| Crystal | Space group | Theory | Remark | Result |
|---|---|---|---|---|
| tetragonal AgGaS2 | - | r2SCAN | no self-trapped carrier was found | self-trapping energy EST of a hole 0.00 eV |
| orthorhombic BaMg2O3 | Cmc21 | r2SCAN | - | self-trapping energy EST of a hole 0.549 eV; energy of the self-trapped hole level above the valence band maximum 1.49 eV |
| stannite-type CuZn2InS4 | - | r2SCAN+rVV10 | no self-trapped carrier was found | self-trapping energy EST of a hole 0.00 eV |
| hexagonal Al4GeC4 | P63mc | r2SCAN | no self-trapped carrier was found | self-trapping energy EST of a hole 0.00 eV |
| pyrite-type CdS2 | Pa-3 | r2SCAN+rVV10 | no self-trapped carrier was found | self-trapping energy EST of a hole 0.00 eV |
| GaSe | Pnnm | r2SCAN | no self-trapped carrier was found | self-trapping energy EST of a hole 0.00 eV |
| KTaO3 | Pm-3m | r2SCAN | - | self-trapping energy EST of a hole 0.33 eV; energy of the self-trapped hole level above the valence band maximum 1.26 eV; depth of the small hole polaron state localised on oxygen 1.26 eV |
| monoclinic ordered MgSiAs1.5P0.5 | C2 | r2SCAN | no self-trapped carrier was found | self-trapping energy EST of a hole 0.00 eV |